Computed values

In6TeS2Se3 (space group Cm), 2D sheet, 2-layer by LDA (remark: doubtful) → electron affinity 4.57 eV
(010) Bi2InS4I surface (space group C2/m), 9.8 Å slab by HISS+SOC → electron affinity 4.31 eV
K2AuAgO4 (space group Amm2), (010) surface, 8.6 Å film by HSE06 → electron affinity 2.90 eV
(11-20) 2H-BaNiO3 surface (space group P63/mmc), 8.4 Å slab by r2SCAN+rVV10 → electron affinity 4.28 eV
(11-20) InB3N4 surface (space group P3m1), 6.9 Å slab by r2SCAN → electron affinity 4.62 eV
calcium cobalt fluoride CaCoF4 (space group I41/a), (001) facet, 10.9 Å slab by r2SCAN → electron affinity 3.59 eV
(11-20) Mg2Cd3S3Se2 surface (space group R3m), 8.3 Å slab by PBEsol+D3 → electron affinity 3.78 eV
PbI2 (space group P3m1), sheet, 3 layers by rVV10 → electron affinity 4.12 eV